DFT results

Sr7Ag2O12 (R32) | DFT-r2SCAN | average volume per atom: 15.3 A^3/atom
RhSn12Ge3O31F (Fmm2) | DFT-HSE06 | average volume per atom: 11.5 A^3/atom